First-principles data

compound  symmetry  case  functional  remark  result
RuSi  Pm-3m  interstitial Mo  PBEsol on r2SCAN geometries  not checked against measurements; it pushes an atom of Ru off its site  solution energy (against bulk Mo) 7.79 eV
tetragonal Al4Ca intermetallic  I4/mmm, tetragonal  rearranged defect that started as C on the Al site, begun on the 4d Al site  PBEsol + defect scattering theory  not checked against measurements; a host atom left its site as it relaxed; may depend on the cell's size  residual resistivity in the dilute limit (averaged over directions) 59.4 μΩ cm per at.%
MgO (100) surface, no adsorbates  -  reaction Mg(dmae)* + Hdmae(g) → Mg(dmae)2* + H* (on O) (dmae = 2-dimethylaminoethoxide) at a top Mg atom (originally bonded to 5 O), 1.41 nm² cell  rev-vdW-DF2//r2SCAN+rVV10  not checked against measurements; a state may be metastable; crowded by its periodic images  reaction energy of the ligand's uptake -0.88 eV
the reaction Ni(CH2CHCH2)(Cp)* → Ni(CH2CHCH)(Cp)* + H* on Si-terminated NiSi2(111) precovered with 15.6 Ni per nm²  -  1.15 nm² cell  RPBE//rev-vdW-DF2  it binds differently on the clean surface  energy of the transition state less that on the clean surface, both relative to the gas -0.15 eV
the reaction HfH(cyclo[CCHCHCHCH])Cp(NH)Cl* → HfH(cyclo[CCHCHCHCH])(NH)Cl* + (Cp)* on Hf/N-terminated HfN(100)  -  -  RPBE//rev-vdW-DF2  this method puts whole depositions too far uphill  reaction energy (each species adsorbed separately) 0.38 eV
sphalerite-type CdTe  -  Mo atom occupying a Cd lattice site, net spin 2 μB at charge +2 and 3 μB at charge +1  r2SCAN  from an extrapolated curve; such barriers missed their lab check, and real ones can be far lower  classical capture barrier from the configuration-coordinate curves (electron capture at charge +2) 0.28 eV; classical capture barrier from the configuration-coordinate curves (hole capture at charge +1) 0.00 eV
beta-Ga2O3  C2/m, monoclinic  defect pair of a Cl atom occupying an O lattice site and a Zn atom occupying a Ga lattice site, charge 0, on the O site with 3 Ga at 1.84 to 1.94 Å and the Ga site with 4 O at 1.84 to 1.87 Å, atom: O with 2 Ga at 1.81 to 1.87 Å and 1 Zn at 1.86 Å, 1.9 Å from the defect  PBEsol ΔSCF on r2SCAN geometries  such values missed their lab check  core-level O 1s binding-energy shift (relative to the same site in the perfect crystal) -0.51 eV; core-level O 1s binding-energy shift (relative to the mean over O's sites in the perfect crystal) -0.40 eV
the reaction [CH3][N]1[SiH]2[N]([CH3])[C]12[CH3]* → [CH3][N]1[Si]2[N]([CH3])[C]12[CH3]* + H* on Ni/Si-terminated NiSi(010) (axes b < a < c)  -  -  harmonic transition-state theory on optB88-vdW//rev-vdW-DF2  the same calculation in rev-vdW-DF2 missed its lab check on barriers; it probably has a faster way to split  log10 of the backward rate constant in s⁻¹ (300 °C, per site at unit coverages) 7.8; log10 of the reaction probability per collision from the gas (300 °C) 0.0
Si0.5Ge0.5(100)-(2×1), with one Cl on each dimer atom  -  C atom (in C5H5; bonded to 2 H and 2 C) of reacted MgCp2 (turned into C10H10ClMg (with Cl from the slab, on Cl and Si)), coverage 0.82 per nm²  PBEsol ΔSCF on r2SCAN+rVV10 geometries  not checked against measurements; one random arrangement of the alloy; other products may be lower  core-level C 1s binding-energy shift (relative to C bonded to H, 2 C and Mg in gaseous MgCp2) 0.16 eV
V_As near the Al2O3/As-terminated In0.5Ga0.5As(001) interface  -  1.1 Å into the In0.5Ga0.5As from interface 1, the upper As-terminated (001) face of In0.5Ga0.5As against Al2O3, at a site bonded to 1 Al + 1 Ga + 1 In  HISS  one site in one model; not converged with the cell's size; a charge may be bound only by the small cell; the same calculation in HSE06 missed its lab check  effective correlation energy U (charge +1) 1.05 eV; effective correlation energy U (charge 0) 0.17 eV
bare Pt(111)  -  ordered monolayer of the phosphonic acid C12H24F3O3P (R-PO(OH)2 → RPO3H* + ½ H2, R = 12,12,12-trifluorododecyl), 4.28 molecules per nm², 2 per cell  r2SCAN+rVV10 on rev-vdW-DF2 geometries  this kind of calculation missed its lab check; such changes were mostly too negative  change in work function on coating -0.15 eV
amorphous phase of Al2SiO5  -  reaction Al-O + HBr → Al-Br + H-O of one molecule with one Al-O bond, at one 1.81 Å bond picked as typical, with the attacked Al bonded to 4 O, and the leaving O to 3 Al at angles of 110° and 115° to the bond  rev-vdW-DF2 on r2SCAN+rVV10 geometries  the same calculation in r2SCAN+rVV10 missed its lab check on reaction energies; a learned potential made the glass; other bonds change too; the search is unsure in glasses with a metal; the attacked bond doesn't fully break; the search may have missed a lower form  reaction energy (from the free gas and the empty glass, negative if favourable) 1.09 eV
4H-polytype SiC(0001) with every topmost Si atom bearing one OH  -  ordered monolayer of the silanetriol C6H3F5O3Si (O-H* + R-Si(OH)3 → O-Si(OH)2R* + H2O, R = pentafluorophenyl), 3.05 molecules per nm², 1 per cell  r2SCAN+rVV10 on rev-vdW-DF2 geometries  not checked against measurements; on the hexagonally stacked one of this polytype's two terraces; the silanes aren't cross-linked  reaction energy per molecule (from the uncoated surface and the gas, negative if favourable) -0.79 eV
vacancy-compensated Be-doped Pca2₁ HfO2, Be on 3.12% of cation sites and vacancies on 1.56% of O sites  -  (111) film at 0% biaxial strain, one quasi-random Hf31BeO63 cell, uniform polarization reversal with oxygen crossing the cation planes, through Pbcm  PBEsol  not checked against measurements  switching barrier 172.4 meV per formula unit; energy of the reversed state relative to the start, with the dopants left in place 13.0 meV per formula unit; spontaneous polarization (half the charge switched along c) 70.1 μC/cm²
bixbyite In2O3  -  defect pair of a Mg atom occupying an In lattice site and a Mg atom occupying an In lattice site, charge -1, spin 1/2, on the In site with 6 O at a mean 2.18 Å and the In site with 6 O at a mean 2.19 Å, about C1 symmetry, nucleus: Mg with 6 O at 2.10 to 2.18 Å, part of the defect, 2.1 Å from the atom with the most spin  r2SCAN on HSE06 geometries  this charge is never the stable one; the isotropic part lacks core polarization  isotropic ²⁵Mg hyperfine coupling a 3.32 MHz; axial ²⁵Mg hyperfine coupling b (A∥ = a + 2b) -0.18 MHz
the reactant complex of the gas-phase ligand exchange MoOF4 + Al(N(CH3)2)3 → MoO(N(CH3)2)F3 + Al(N(CH3)2)2F  -  singlet  PBE0-D3(BJ)//ωB97X-D3(BJ)  not checked against measurements  enthalpy at 298 K relative to the separated reactants -96.8 kJ/mol
bare wurtzite ZnO(10-10)  -  ordered monolayer of the sulfonic acid C10H5F17O3S (R-SO3H → RSO3* + H*, R = 1H,1H,2H,2H-perfluorodecyl, H* on a surface anion), 2.39 molecules per nm², 2 per cell  rev-vdW-DF2  not checked against measurements  reaction energy per molecule (from the uncoated surface and the gas, negative if favourable) -3.30 eV; reaction energy per area (from the uncoated surface and the gas, negative if favourable) -7.9 eV/nm²
bulk crystalline LaF3  P-3c1  etch reaction LaF3(s) + 2 CH3CN(g) → LaF3(CH3CN)2(g)  rev-vdW-DF2//r2SCAN+rVV10  only r2SCAN+rVV10 has a lab check's verdict  overall reaction energy per atom removed 2.48 eV
amorphous mixed oxide of indium, gallium and zinc in the atomic proportions 1:1:2  -  O atom (bonded to 2 In and 2 Zn; 2.74 Å from the defect) at an O vacancy with one H 3.1 Å away (charge -1; as H on metal; the missing O was bonded to 1 In, 1 Ga and 2 Zn; the metals nearest to the vacant site are In at 1.7 Å, In at 2.1 Å, Zn at 2.2 Å, Ga at 2.7 Å and Zn at 3.2 Å)  LAK on r2SCAN geometries  such values missed their lab check; a learned potential made the glass; metals trap two of the electrons, and in HSE06 such forms are almost never as stable as charge +1; includes a lasting rearrangement of the glass  quadrupole coupling C_Q of ¹⁷O -2.66 MHz
gallium-doped diamond (Fd-3m, 1.56% of C sites substituted, 2.8×10²¹ cm⁻³)  -  periodic array of neutral dopants, at the undoped r2SCAN lattice  r2SCAN  not checked against measurements  theoretical change in the band gap from the dopants' lattice strain alone -0.070 eV
orthorhombic Mo2C (molybdenum carbide)  Pbcn, orthorhombic  Nb atom occupying a Mo lattice site  PBEsol on r2SCAN geometries  not checked against measurements  solution energy (against bulk Nb and bulk Mo) -0.67 eV
amorphous In3GaZn2O8 capped with amorphous HfO2  -  Zn atom (bonded to 3 O at 1.90 to 2.04 Å and 1 N at 2.01 Å; bonded to the added N; 1.3 Å into the amorphous In3GaZn2O8 from the interface) at an O vacancy with added NH (charge +2; 0.4 Å into the amorphous In3GaZn2O8 from the interface) in a stack  HSE06  one small model of the interface; includes a wider rearrangement of the stack; the passivant doesn't stay bonded at the defect; a lower structure may be missing  intrinsic-atomic-orbital (IAO) charge of Zn (ground state) 1.50 e
otherwise H-covered diamond(001)-2×1  -  reaction H(g) + Cl* → HCl(g) (abstraction by a radical) at a surface C atom, a neighbouring C bears H, 1.01 nm² cell  r2SCAN+rVV10  -  Bader charge of the reacting C atom at the transition state 0.04 e; Bader charge of the reacting Cl atom at the transition state -0.32 e; Bader charge of the reacting H atom at the transition state 0.02 e
wurtzite GaN  P6_3mc, hexagonal  defect pair of a Be atom occupying a Ga lattice site and a Ga vacancy, net spin 1 μB at charge +1 and 0 μB at charge 0, in a metastable form at charge 0  HSE06  the same atoms are lower as another defect  transition level above valence band (+1/0) 1.71 eV; transition level below conduction band (+1/0) 1.50 eV
Cl-covered Ge(001)-2×1  -  reaction Ge2H6(g) + Cl* → GeH3* + GeH3Cl(g) (exchange with a surface group; the two bonds swap partners) at a surface Ge atom, 2.56 nm² cell  RPBE//r2SCAN+rVV10  not checked against measurements; a higher saddle may lie on the way; the saddle covers only a later part of the step; the saddle covers only part of the step  reverse barrier (from the adsorbed products) 2.07 eV
a-SiOₓ (x = 1.75, Si40O70 model)  -  reaction Si-O + HCl → Si-Cl + H-O of one molecule with one Si-O bond, at one 1.64 Å bond picked for a low product, with the attacked Si bonded to 3 O and 1 Si, and the leaving O to 2 Si at an angle of 139° to the bond  r2SCAN+rVV10  the glass is a bond-switching model; rough, as the saddle's unstable mode wasn't resolved  zero-point correction to the transition-state energy (relative to the free gas and the empty glass) 0.07 eV
2H-MoS2  P6_3/mmc, hexagonal  defect pair of an O atom occupying a S lattice site and a P atom occupying a S lattice site, 2H polytype, at the measured lattice, charge -1, C3v symmetry, local vibrational mode: the 3rd highest of 3, mostly of atoms other than the defect's O and P, in a phonon gap  r2SCAN  -  share of the mode's kinetic energy (on a Mo 2.06 Å from the defect's O, the highest in share of 3 such) 0.20; share of the mode's kinetic energy (on a Mo 2.06 Å from the defect's O, the 2nd highest in share of 3 such) 0.19; share of the mode's kinetic energy (on a Mo 2.06 Å from the defect's O, the 3rd highest in share of 3 such) 0.17; share of the mode's kinetic energy (on the defect's P) 0.03
amorphous mixed oxide of indium, gallium and zinc in the atomic proportions 1:3:6  -  Ga atom (bonded to 4 O; 3.13 Å from the defect) at interstitial H (charge +1; as a hydroxyl; nearest metals Zn at 2.5 Å, Zn at 2.5 Å, Zn at 2.6 Å, Ga at 3.1 Å and In at 3.6 Å)  LAK on r2SCAN geometries  such values missed their lab check; a learned potential made the glass; includes a lasting rearrangement of the glass  quadrupole coupling C_Q of ⁷¹Ga 21.3 MHz
cubic Mo  Im-3m, cubic  cleavage fracture on a (100) plane decorated with Hf_Mo substitutional defects, 2.52 Hf per nm² or 1 per 4 primitive cells of the plane, neutral cell, cut between atomic planes 1.58 Å apart, with Hf on the relaxed surface after cleaving  r2SCAN  r2SCAN probably overstates the clean faces' magnetism  Bader charge of Hf 0.92 e; shortest Hf-Mo distance 2.829 Å; height of Hf above the outermost host atom 0.33 Å
SiH2I adsorbed on Si-terminated IrSi(011) (axes b < a < c) precovered with 2.5 CH2CHCH2 per nm²  -  1.57 nm² cell  rev-vdW-DF2  -  net Bader charge on the adsorbate 0.46 e; work function change on adsorption 0.13 eV; highest harmonic wavenumber of the adsorbate 2107 cm-1
cubic Mo3Al intermetallic  Pm-3n, cubic  Ga atom occupying an Al lattice site, rich limits set by the pure elements or spontaneous vacancies, ignoring other compounds  PBEsol on r2SCAN geometries  not checked against measurements  solution energy (Mo-rich, Ga from bulk Ga) -0.79 eV; solution energy (Al-rich, Ga from bulk Ga) 0.17 eV
a-InZnO (In:Zn = 1:5)  -  Zn atom (bonded to 5 O; to 4 O without the defect; 3.71 Å from the defect) at an O vacancy holding one H (charge -1; as H on metal; the missing O was bonded to 2 In and 1 Zn; nearest metals In at 1.7 Å, Zn at 1.8 Å, In at 2.6 Å, Zn at 2.8 Å and In at 3.0 Å)  r2SCAN  such values missed their lab check; a learned potential made the glass; it may ionize in a larger cell; metals trap two of the electrons, and in HSE06 such forms are almost never as stable as charge +1  quadrupole coupling C_Q of ⁶⁷Zn -12.0 MHz; field-gradient asymmetry η 0.72